* TiSnPt₁₀P₂ (I4/mmm): PBEsol volume 15.3 Å³ per atom
* IrMn (P4/mmm), strained +3.6% in shear between [110] and [001]: WC density of states within about 0.4 eV of the Fermi level 0.977 states/eV per atom, largest spin moment on one atom 1.961 μB
* XeF₄ (I4/m): HSE06+D3 calculated band gap 5.31 eV
* GeBi₂S₂Te₂ (Imm2): r²SCAN+rVV10+SOC energy of formation -0.14 eV per atom
* ZnSiP₂ (Pna2₁): PET-OMAD-S (machine-learned potential) energy of formation -0.31 eV per atom [experiment: ZnSiP2 (I-42d): formation enthalpy -123.9 kJ/mol, or -0.321 eV/atom]
* C₁₄H₆Br₂O₂ (P1̄), at 6 GPa: r²SCAN+D3(BJ) (remark: doubtful) hole mass (harmonic mean over directions) 4.445 m_e
* RbHg₄P₃ (R3̄m): r2SCAN density of states within about 0.2 eV of the Fermi level 0.120 states/eV per atom
* ZrTeSe₄ (C2/m), ε_biax = -3% in the (100) plane: GW (G0W0@r²SCAN) calculated band gap 0.82 eV
* C₂H₆Hg (P2₁/c), strained +3.38% in shear between [001] and [010]: r²SCAN+D3(BJ) energy relative to the unstrained cell 0.242 meV/atom, shear stress 0.212 GPa
* SrCaAu₂Ga₂ (P3̄m1), uniaxial [0001] strain of -1%: PBEsol volume 22.2 Å³ per atom
* Zr3In2 (R-3m), at 2 GPa: WC density of states within about 0.2 eV of the Fermi level 1.019 states/eV per atom
* LaSc₃O₆ (R3̄): PBEsol median energy of the optical transitions 7.685 eV